Co3Ir2Pt2 (space group C2/m)
functional: r2SCAN
Co 3d partial density of states at the Fermi level per eV per Co atom: 1.00
Ir 5d partial density of states at the Fermi level per eV per Ir atom: 0.89
Pt 5d partial density of states at the Fermi level per eV per Pt atom: 0.42

Ta6MnFe5 (space group Immm)
functional: r2SCAN
Ta 5d partial density of states at the Fermi level per eV per Ta atom: 0.59
Mn 3d partial density of states at the Fermi level per eV per Mn atom: 0.50
Fe 3d partial density of states at the Fermi level per eV per Fe atom: 0.55

MnN3Sr (space group Cmcm)
functional: r2SCAN
Sr 4d partial density of states at the Fermi level per eV per Sr atom: 0.071
Mn 3d partial density of states at the Fermi level per eV per Mn atom: 0.60
N 2p partial density of states at the Fermi level per eV per N atom: 0.19

Al5Ir6Zr (space group Cmmm)
functional: r2SCAN
Zr 4d partial density of states at the Fermi level per eV per Zr atom: 0.21
Ir 5d partial density of states at the Fermi level per eV per Ir atom: 0.28
Al 3p partial density of states at the Fermi level per eV per Al atom: 0.10

AgFe2Ni9 (space group P4/mmm)
functional: r2SCAN
Fe 3d partial density of states at the Fermi level per eV per Fe atom: 0.28
Ni 3d partial density of states at the Fermi level per eV per Ni atom: 0.63
Ag 4d partial density of states at the Fermi level per eV per Ag atom: 0.17

B5La2Os2Re (space group C2)
functional: r2SCAN
La 5d partial density of states at the Fermi level per eV per La atom: 0.27
La 4f partial density of states at the Fermi level per eV per La atom: 0.041
Re 5d partial density of states at the Fermi level per eV per Re atom: 0.38
Os 5d partial density of states at the Fermi level per eV per Os atom: 0.23
B 2p partial density of states at the Fermi level per eV per B atom: 0.057

YNiRuGa2 (space group I-4m2)
functional: r2SCAN
Y 4d partial density of states at the Fermi level per eV per Y atom: 0.67
Ni 3d partial density of states at the Fermi level per eV per Ni atom: 0.25
Ru 4d partial density of states at the Fermi level per eV per Ru atom: 0.81
Ga 4s partial density of states at the Fermi level per eV per Ga atom: 0.038
Ga 4p partial density of states at the Fermi level per eV per Ga atom: 0.32

Ga3Rh2Sc2 (space group C2/m)
functional: r2SCAN
Sc 3d partial density of states at the Fermi level per eV per Sc atom: 0.67
Rh 4d partial density of states at the Fermi level per eV per Rh atom: 0.26
Ga 4s partial density of states at the Fermi level per eV per Ga atom: 0.034
Ga 4p partial density of states at the Fermi level per eV per Ga atom: 0.31

Cs5IrO6 (space group C2/m)
functional: r2SCAN
Ir 5d partial density of states at the Fermi level per eV per Ir atom: 1.77
O 2p partial density of states at the Fermi level per eV per O atom: 0.55

Li4Ag4Au (space group I4/mmm)
functional: r2SCAN
Ag 4d partial density of states at the Fermi level per eV per Ag atom: 0.024
Au 5d partial density of states at the Fermi level per eV per Au atom: 0.042

Ca7Ge6 (space group Pnma)
functional: r2SCAN
Ca 3d partial density of states at the Fermi level per eV per Ca atom: 0.29
Ge 4s partial density of states at the Fermi level per eV per Ge atom: 0.007
Ge 4p partial density of states at the Fermi level per eV per Ge atom: 0.52

CeCr2Na3Se6 (space group C2/m)
functional: r2SCAN
Ce 5d partial density of states at the Fermi level per eV per Ce atom: 0.012
Ce 4f partial density of states at the Fermi level per eV per Ce atom: 2.86
Cr 3d partial density of states at the Fermi level per eV per Cr atom: 0.10
Se 4p partial density of states at the Fermi level per eV per Se atom: 0.015